Computed values

optB86b-vdW predicts that LaAl2In3Te6 (Cm, #8) (remark: doubtful: it includes the strain energy of another functional's geometry) has an alloy formation enthalpy from the R3m parent compounds LaInTe2 and AlInTe2 of 44.75 meV atom⁻¹.
r²SCAN gives Mg2Zn2Se3Te (Cm, #8) an E_form of -1.01 eV/atom.
LDA+SOC gives Na2ThP2 (P-3m1, #164) (+3% uniaxial strain along [0001]) a strain energy of 3.143 meV atom⁻¹ and an axial stress under uniaxial loading (tensile positive) of 1.477 GPa.
HSE predicts that Cs2MoOF5 (I4mm, #107) (-2.4% biaxial strain in the (001) plane) has a calculated band gap Eg of 3.27 eV.
PET-OMAD-S (machine-learned potential) gives Ca3NF3 (Pm-3m, #221) a Hill shear modulus of 61.69 GPa, an isotropic Young's modulus in the Voigt–Reuss–Hill (VRH) scheme of 146.1 GPa, a second-order elastic constant C11 of 180.2 GPa, a second-order elastic constant C12 of 25.38 GPa, a second-order elastic constant C44 of 52.97 GPa and a Poisson's ratio νH in the Hill approximation of 0.184.
MACE-MPA-0 (machine-learned potential) predicts that Y4HfZrZn6 (C2/m, #12) has a Hill shear modulus of 26.49 GPa, an isotropic Young's modulus in the Voigt–Reuss–Hill (VRH) scheme of 70.16 GPa, a highest Gamma-point phonon wavenumber of the calculated cell of 157.1 1/cm, an alloy formation enthalpy from the P-3m1 parent compounds Y2ZrZn3 and Y2HfZn3 of -0.328 meV atom⁻¹, a Poisson's ratio νH in the Hill approximation of 0.324 and a longitudinal wave velocity of the polycrystalline aggregate of 3.902 km/s.
HSE gives Cd2HgZnSe4 (Cm, #8) a calculated lowest direct bandgap of 1.089 eV.
EAM (force field) predicts that Ta2TiMo9 (Immm) has an average volume per atom of 16.1 Å³ per atom.
SevenNet-l3i5 (machine-learned potential) gives Lu2TiO5 (C2/c, #15) (remark: without LO-TO splitting) a top zone-centre optical mode of 685 1/cm.
GGA-PBEsol gives ZnIn2Te2Se2 (C2, #5) an average volume per atom of 29.8 Å³ per atom.
r2SCAN+D3(BJ)+SOC gives TiPt2S2Se4 (P3m1, #156) (at 4 GPa) an average volume per atom of 19.1 Å³ per atom.
PET-OMAD-S (machine-learned potential) gives BaSr5Si2O10 (Fmm2) (-1.2% biaxial strain in the (001) plane) a strain energy of 2.084 meV atom⁻¹ and a mean in-plane stress (negative in compression) of -1.939 GPa.
r2SCAN+SOC gives D019 Mg3Y (P6_3/mmc, #194) an average volume per atom of 25.1 Å³ per atom.
HSE gives PbSi3Ge4 (R3m) a N(E) within ~0.2 eV of EF of 0.090 states/eV per atom.
HSE predicts that ZrCuIn5 (P4/mmm) (remark: doubtful: it includes the strain energy of another functional's geometry) has an E_form of -0.12 eV/atom.
r²SCAN gives Na3As-type lithium phosphide a calculated band gap Eg of 1.06 eV.
r2SCANh+SOC predicts that Cs2TiBr5I (I4mm) (+1% biaxial strain in the (110) plane, other dimensions held) has a calculated lowest direct bandgap of 1.935 eV, a strain energy of 0.539 meV atom⁻¹ and a mean in-plane stress (negative in compression) of 0.227 GPa.
PET-MAD-S 1.6 (machine-learned potential) predicts that CuGaGe (P4/nmm, #129) has an average volume per atom of 16.4 Å³ per atom.
HSE12s predicts that SrSnN (P4/nmm, #129) has an incompressibility of 70 GPa.
r²SCAN predicts that Na2WO2F4 (C2/m, #12) (remark: without LO-TO splitting) has a top zone-centre optical mode of 900 1/cm.
r²SCAN predicts that CuIn3As2Se2 (P-4m2) has an incompressibility of 58 GPa.
GGA-PBEsol predicts that Lu2CuAl3 (P3m1, #156) (on the lattice of Y2CuAl3) has an intrinsic resistivity at 300 K of 28.3 μΩ·cm.
r²SCAN gives Cd2SeO (P-4m2) a highest Gamma-point phonon wavenumber of the calculated cell of 387.4 1/cm.
GW (G₀W₀@r2SCAN) gives cadmium orthostannate (Pbam, #55) (-1.2% biaxial strain in the (100) plane) a calculated lowest direct bandgap of 1.827 eV.